Simulation summary

Formula & Case & Functional & Remark & Surface energy per unit area (chemical potentials midway between the pure elements' limits) [J/m^2] \\
\hline
CoSi2 & (597) surface, fluorite structure, unreconstructed, terrace ending in a whole Si-Co-Si layer, vicinal to (111), third lowest-energy edge termination in PBEsol at midway chemical potentials, whose least coordinated atom is Co with 4 neighbours, with 1 fewer Si atom per period than the crystal and its terraces would have & r2SCAN+rVV10 on rescaled PBEsol geometries & not checked against measurements & 2.3 \\